In<sub>3</sub>GaSe<sub>4</sub>, two-dimensional crystal, +1% in-plane biaxial strain
functional: PBEsol
E<sub>vac</sub> − E<sub>VBM</sub>: 5.9 eV

Ge<sub>2</sub>SbScSe<sub>5</sub>, two-dimensional crystal, +1% in-plane biaxial strain
functional: WC
remark: doubtful
E<sub>vac</sub> − E<sub>VBM</sub>: 5.1 eV

InSe, two-dimensional crystal
functional: r2SCAN
E<sub>vac</sub> − E<sub>VBM</sub>: 6.3 eV

InS, two-dimensional crystal
functional: rSCAN
E<sub>vac</sub> − E<sub>VBM</sub>: 6.0 eV

Sb<sub>2</sub>OS<sub>2</sub>, two-dimensional crystal, +4.8% in-plane uniaxial strain perpendicular to the shortest lattice vector, other dimensions fixed
functional: LAK
E<sub>vac</sub> − E<sub>VBM</sub>: 5.6 eV

GeBi<sub>2</sub>Te<sub>4</sub>, two-dimensional crystal, +1.5% in-plane biaxial strain
functional: MS2
remark: doubtful
E<sub>vac</sub> − E<sub>VBM</sub>: 4.8 eV

Al<sub>2</sub>SeS, two-dimensional crystal
functional: PBEsol
remark: doubtful
E<sub>vac</sub> − E<sub>VBM</sub>: 6.0 eV

NbWReS<sub>6</sub>, two-dimensional crystal, uniaxial ΔL/L<sub>0</sub> = -1% along the in-plane direction orthogonal to a shortest lattice vector
functional: HSE06@PBE
E<sub>vac</sub> − E<sub>VBM</sub>: 6.0 eV

ZrSeTe, two-dimensional crystal
functional: HSE06
remark: doubtful
E<sub>vac</sub> − E<sub>VBM</sub>: 6.1 eV

Sb2O3, sheet
functional: PBE0@PBE
E<sub>vac</sub> − E<sub>VBM</sub>: 6.8 eV

Re<sub>3</sub>Te<sub>2</sub>Se<sub>2</sub>Br, two-dimensional crystal
functional: HSE06@PBE
E<sub>vac</sub> − E<sub>VBM</sub>: 6.3 eV

CdGeI<sub>6</sub>, two-dimensional crystal, +0.8% in-plane biaxial strain
functional: PBEsol
E<sub>vac</sub> − E<sub>VBM</sub>: 6.1 eV

TiSSe, two-dimensional crystal, in the unit cell of SnSSe
functional: PBE
remark: doubtful
E<sub>vac</sub> − E<sub>VBM</sub>: 5.8 eV

TiSnS<sub>4</sub>, two-dimensional crystal, in the unit cell of ZrSnS<sub>4</sub>
functional: r2SCAN
E<sub>vac</sub> − E<sub>VBM</sub>: 6.9 eV

Mg<sub>2</sub>ClBr<sub>3</sub>, two-dimensional crystal
functional: r2SCAN
E<sub>vac</sub> − E<sub>VBM</sub>: 7.8 eV

MoTe<sub>2</sub>, two-dimensional crystal
functional: PBE
E<sub>vac</sub> − E<sub>VBM</sub>: 4.9 eV